Formula & Space group & Case & Method & Remark & Result \\
\hline
aluminum nitride (AlN) & P6$_3$mc & threading dislocation of pure edge character (Burgers vector a), Burgers vector 1/3⟨11-20⟩, line along [0001], glide plane (1-100), core structure: 4 ring, dipole array with cores 18 Å apart & r2SCAN & not checked against measurements & minimum relative change in atomic Voronoi volume at the dislocation core, relative to bulk -9.5 %; upper limit of the per-atom Voronoi volume change with respect to the perfect crystal, core region 16.2 % \\
silicon carbide (SiC) & P6$_3$mc & 30° Shockley partial on (0001), 4H polytype, Burgers vector 1/3⟨1-100⟩, line along ⟨11-20⟩, glide plane (0001), core structure: shuffle set, without the glide set's core column, dipole array with cores 17 Å apart & r2SCAN & not checked against measurements & (ΔV/V$_{bulk}$)_min of the atomic Voronoi cells at the Si core -3.3 %; maximum Voronoi volumetric strain of an atom at the Si core, relative to bulk 30.8 % \\
boron arsenide (BAs) & F$\bar{4}$3m & Frank partial bounding an extrinsic stacking fault, Burgers vector 1/3⟨111⟩, line along ⟨110⟩, fault plane (111), core structure: 5/7 ring, with every atom fourfold, dipole array with cores 17 Å apart & r2SCAN & not checked against measurements & (ΔV/V$_{bulk}$)_min of the atomic Voronoi cells at the B core -14.4 %; maximum Voronoi volumetric strain of an atom at the B core, relative to bulk 12.3 % \\
gold (Au) & Fm$\bar{3}$m & 1/2⟨110⟩ dislocation of edge character, b ∥ ⟨110⟩ with b = 1/2⟨110⟩, ξ ∥ ⟨112⟩, (111) glide plane, periodic array of dipoles with cores spaced 26 Å & PBEsol & not checked against measurements & minimum relative change in atomic Voronoi volume at the dislocation core, relative to bulk -1.4 %; upper limit of the per-atom Voronoi volume change with respect to the perfect crystal, core region 5.3 %; 25%-to-75% width of the edge component of the disregistry 11.9 Å \\
indium nitride (InN) & P6$_3$mc & threading dislocation of pure edge character (Burgers vector a), Burgers vector 1/3⟨11-20⟩, line along [0001], glide plane (1-100), core structure: 5/7 ring, dipole array with cores 19 Å apart & r2SCAN & not checked against measurements & minimum relative change in atomic Voronoi volume at the dislocation core, relative to bulk -9.0 %; upper limit of the per-atom Voronoi volume change with respect to the perfect crystal, core region 15.3 % \\